Formula; Space group; Theory; Result
Al4RhNi3; P4/mmm, #123; r2SCAN; enthalpy of formation -0.79 eV per atom
ordered Mg0.5Zn0.5Ga; Pnma, #62; r2SCAN; "C44 22.2 GPa; C55 21.4 GPa; C66 21.7 GPa"
YLaO2Te; I4mm, #107; r2SCAN; "B/G 2.37; longitudinal speed of sound 4.45 km/s; transverse sound velocity 2.31 km/s; average speed of sound 2.59 km/s; ΘD 280 K; minimum lattice thermal conductivity 0.67 W/(m·K)"
Al2WTi3; P4/mmm, #123; r2SCAN; "DOS(EF) (with SOC) 0.49 per eV per atom; cohesive energy with SOC 5.10 eV per atom"
TiCuLa2S5; Cmc21, #36; r2SCAN; conduction-band effective mass 1.90 m_0
CoZrHfSi2; C2/m, #12; r2SCAN; "Hf 5d orbital occupancy per atom 3.2; hafnium 5d band centre (filled states only, Fermi level at zero) -2.94 eV; Zr 4d orbital occupancy per atom 3.2; zirconium 4d band centre (filled states only, Fermi level at zero) -2.09 eV; Co 3d orbital occupancy per atom 7.9; cobalt 3d band centre (filled states only, Fermi level at zero) -2.30 eV"
MgPd2Pt4; C2/m; r2SCAN; resistivity × MFP, worst axis 17.1 ×10⁻¹⁶ Ω m²
K3NaAu2As2; Pm; r²SCAN + spin-orbit coupling; "valence-band spin-splitting energy 0.00 meV; conduction-band spin splitting Δc 10 meV; k-linear conduction-band spin-splitting coefficient 0.57 eV Å"